DFT results

1. MoS3TaTe (space group P3m1, trigonal): PBE+D3(BJ) (remark: doubtful) density of states within about 0.4 eV of the Fermi level 0.393 states/eV per atom
2. Hf2TiCN2 (space group Imm2), (010) surface, 9.0 Å film: LDA work function 2.99 eV